DFT results

orthorhombic beryllium zinc telluride (BeZn₂Te₃) in Imm2, no. 44 by DFT-r2SCAN -> volume per atom 26.5 Å^3/atom
MoRu4Al3 in I4/mmm by DFT-PBEsol -> volume per atom 13.5 Å^3/atom
trigonal Y₃PTe₂ in P-3m1, no. 164 by DFT-r2SCAN -> volume per atom 27.1 Å^3/atom
cubic silver tetracyanoborate in P-43m, no. 215 by TPSS -> volume per atom 19.4 Å^3/atom
tetragonal BST 50/50 in P4mm, no. 99 by DFT-PBEsol -> volume per atom 12.2 Å^3/atom
orthorhombic hafnium titanium germanide (HfTiGe) in Fmmm, no. 69 by DFT-PBEsol -> volume per atom 17.2 Å^3/atom
monoclinic intermetallic PdFePt₅ in Cm, no. 8 by DFT-PBEsol -> volume per atom 14.5 Å^3/atom
tetragonal potassium thallium selenide (KTlSe₂) in I4/mcm, no. 140 by DFT-HSE06 -> volume per atom 30.0 Å^3/atom
monoclinic AlIn₂GaPAs₃ in Cm, no. 8 by DFT-r2SCAN -> volume per atom 24.9 Å^3/atom
Zr2BrCl3I4 in P1 by r2SCAN+D3(BJ) -> volume per atom 35.4 Å^3/atom
Au2Ag3Cu2 in Cmmm by PET-OMAD-S (machine-learned potential) -> volume per atom 15.3 Å^3/atom
tetragonal intermetallic Ta₅MoCo₄ in P4/mmm, no. 123 by EAM (force field) -> volume per atom 14.8 Å^3/atom